Simulation summary

HSE12s run on Ca2WSeO8 [P2/c] finished: calculated bandgap = 5.89 eV
TM run on Ca8Bi5S [I-4], neutral vacancy on the bismuth sublattice (VBi) (site 1 of 2), 28 atoms/cell (remark: doubtful: the average over energy may be far from the value at the Fermi level itself, and can even change the other way) finished: DOS within ~0.4 eV of EF = 0.117 states/eV per atom
PBEsol+SOC run on NdTlMo2O8 [P4/nnc], vanadium incorporated on the molybdenum sublattice, 1 of 4 replaced (remark: doubtful) finished: net spin magnetization integrated over the cell = 4.9 Bohr magnetons, maximum local spin moment = 2.459 Bohr magnetons, max. abs. orbital moment on a single atom = 1.807 Bohr magnetons
HSE06 run on BeCd4Te5 [I-4], gold incorporated on the cadmium sublattice (AuCd), 1 of 12 replaced finished: calculated largest Eg near the Fermi energy = 1.647 eV, calculated highest occupied to lowest unoccupied eigenvalue gap = 0.000 eV
PBEsol run on Zr2IrCo3 [R-3m] finished: cell parameter a = 4.862 Å, cell length c = 12.30 Å
rVV10 run on Hf3S2Se3Te [Cm], neutral tellurium self-interstitial (Te_i), 27-atom supercell, elemental reference states finished: formation enthalpy = 2.59 eV
PBEsol run on CsZn4As3 [P4/mmm], neutral vacancy on the arsenic sublattice (VAs) (8-fold site), 32-atom supercell, elemental reference states finished: formation enthalpy = 1.39 eV
r²SCAN+rVV10 run on Fe2Si3Ge5As3P5 [P1] finished: onset of the high-absorption region (α ≥ 10/μm) = 1.888 eV, reflectance at 589 nm = 46.87 %, real refractive index (589 nm) = 5.197, extinction coefficient κ (λ = 589 nm) = 0.851, real refractive index (193 nm) = 1.495, extinction coefficient κ (λ = 193 nm) = 3.037
r²SCAN run on huanzalaite (magnesium tungstate), hafnium incorporated on the tungsten sublattice (HfW), 1 of 8 replaced finished: net spin magnetization integrated over the cell = 2 Bohr magnetons, maximum local spin moment = 0.732 Bohr magnetons
TM run on Hf3ZrC2N2 [C2/m] (remark: doubtful: it includes the strain energy of another functional's geometry) finished: E_form = -1.53 eV per atom
r²SCAN run on TiPtAuCu [I-4m2], neutral copper-on-titanium antisite defect (CuTi), 32 atoms/cell finished: average nearest-neighbor outward relaxation at the defect site = -0.001 Å, maximum host-atom displacement = 0.073 Å
PBEsol run on MgBeZnTe3 [P3m1], neutral beryllium-on-zinc antisite defect (BeZn), 24-atom supercell, elemental reference states finished: formation enthalpy = 0.19 eV